With LDA, we obtain for Li2ClBr (I-42d) a mean high-frequency relative permittivity of 2.696, a static refractive index n(0) averaged over directions of 1.642 and a n_e − n_o of 0.002.
With LDA+U, we obtain for Zn2CsBO3Cl2 (R32) a mean high-frequency relative permittivity of 2.546, a static refractive index n(0) averaged over directions of 1.595 and a n_e − n_o of 0.002.
Calculations on PdLaAs (F-43m) with PBEsol (remark: doubtful) yield a mean high-frequency relative permittivity of 17.31 and a static refractive index n(0) averaged over directions of 4.161.
With PBEsol, we obtain for Be2Cd2ZnTe5 (R3m) (remark: doubtful) a mean high-frequency relative permittivity of 8.436 and a static refractive index n(0) averaged over directions of 2.905.
With PBEsol, we obtain for InAlS2 (C2/c) (on the lattice of InAlSe2) (remark: doubtful) a mean high-frequency relative permittivity of 7.947 and a static refractive index n(0) averaged over directions of 2.819.
Calculations on BeCa2N2 (I4/mmm) with PBEsol (remark: doubtful) yield a mean high-frequency relative permittivity of 5.676 and a static refractive index n(0) averaged over directions of 2.382.
Calculations on NaCl-type TlBr with r²SCAN yield a mean high-frequency relative permittivity of 4.517, a static refractive index n(0) averaged over directions of 2.125 and a n_e − n_o of 0.000. Experimentally, TlBr (Pm-3m) has an electronic permittivity of 5.4 (square of refractive index) and a refractive index of 2.37.
With PBEsol, we obtain for Rb2BiIO6 (Fm-3m) (remark: doubtful) a mean high-frequency relative permittivity of 5.840 and a static refractive index n(0) averaged over directions of 2.417.